DFT results

Formula; Space group; Functional; Result
CaZn2(O2)(PO4)2; Pbcn; r²SCAN; "average Bader volume of Ca 12.7 Å3; average Bader volume of Zn 10.7 Å3; average Bader volume of P 2.8 Å3; average Bader volume of O 16.3 Å3"
C8H18Cl2N2PtS2; P-1; r2SCAN+rVV10; "N 2p orbital occupancy per atom 3.9; occupied N 2p band centre relative to the VBM -5.98 eV; H 1s orbital occupancy per atom 0.6; occupied H 1s band centre relative to the VBM -5.84 eV; Pt 5d orbital occupancy per atom 8.5; occupied Pt 5d band centre relative to the VBM -1.74 eV"
niobium oxide trifluoride; Aem2; r2SCAN+rVV10; "stiffness matrix element C11 169 GPa; stiffness matrix element C12 13.2 GPa; stiffness matrix element C13 99.8 GPa; stiffness matrix element C22 43.5 GPa; stiffness matrix element C23 11.5 GPa; stiffness matrix element C33 179 GPa"
CsMgMoF6; Imma; r2SCAN+U; "minimum Mg–F interatomic distance 1.93 Å; minimum Mo–F interatomic distance 2.05 Å; minimum Cs–F interatomic distance 3.12 Å"